Task: estimate the HISS result for a Ge vacancy near the interface of SiO2 on Si0.5Ge0.5(001) strained to Si (6.4 Å into the Si0.5Ge0.5 from interface 1, at a site bonded to 2 Ge + 2 Si) (remark: one site in one model; shallow levels aren't counted; a nearby site is lower; a lower state of another sort isn't counted).
Answer: stable defect charge at EF − EV = 0, with EV that of Si0.5Ge0.5 0.00 e and stable defect charge state at EF = EC of Si0.5Ge0.5 -2 e

Q: What does HSE give for a Ge vacancy with added H near the interface of pseudomorphic Si0.5Ge0.5 on Si(001) (3.5 Å into the Si0.5Ge0.5 from interface 1) (remark: one site in one model; shallow levels aren't counted)?
A: The stable defect charge at EF − EV = 0, with EV that of Si0.5Ge0.5 is 0.00 e and the stable defect charge state at EF = EC of Si0.5Ge0.5 is -2 e.